First-principles data

1. film of ScNi on InGaP$_2$ (001): DFT-r2SCAN interface energy -1.20 J/m²
2. film of lanthanum monosulfide on 6H-SiC (0001): r²SCAN with HSE06 band edges (remark: this method failed its lab check) electron barrier 0.70 eV, hole barrier 2.21 eV
3. monolayer tin monosulfide stacked on monolayer bismuth oxybromide: r²SCAN+rVV10 with HSE06 band edges electron barrier from the lower sheet into the upper 1.865 eV
4. film of titanium carbide on indium phosphide (001): r²SCAN with HSE06 band edges (remark: this method failed a lab check: a barrier's change between two contacts on one III–V crystal; this method failed a lab check: a barrier's change between two nitrides or other such compounds on Si or Ge) electron barrier 0.13 eV, hole barrier 1.20 eV